Simulation summary

MnLaGe3 in Cmmm, #65 by DFT (r2SCAN) -> Ge 4s orbital occupancy per atom 1.4, barycentre of the filled part of the Ge 4s band referenced to the Fermi energy -8.78 eV, Ge 4p orbital occupancy per atom 2.8, barycentre of the filled part of the Ge 4p band referenced to the Fermi energy -3.02 eV
HgNaPO4 in Cmcm, #63 by DFT (r2SCAN) -> Hg 5d orbital occupancy per atom 9.8, occupied Hg 5d band center relative to the valence band maximum -4.89 eV, P 3p orbital occupancy per atom 1.1, occupied P 3p band center relative to the valence band maximum -4.80 eV, O 2p orbital occupancy per atom 5.1, occupied O 2p band center relative to the valence band maximum -2.60 eV
Cu5As in Cmmm, #65 by DFT (r2SCAN) -> Cu 3d orbital occupancy per atom 9.8, barycentre of the filled part of the Cu 3d band referenced to the Fermi energy -3.10 eV, As 4s orbital occupancy per atom 1.8, barycentre of the filled part of the As 4s band referenced to the Fermi energy -11.51 eV, As 4p orbital occupancy per atom 4.1, barycentre of the filled part of the As 4p band referenced to the Fermi energy -4.60 eV
BiLa4Sb2N2 in C2/m, #12 by r²SCAN+rVV10 -> N 2p orbital occupancy per atom 3.8, barycentre of the filled part of the N 2p band referenced to the Fermi energy -2.27 eV